Computed values

| crystal | symmetry | method | splitting between the top valence band and the next same-spin band [eV] |
|---|---|---|---|
| SrCrHO2 | No. 123 | DFT (r2SCAN) | 0.67 |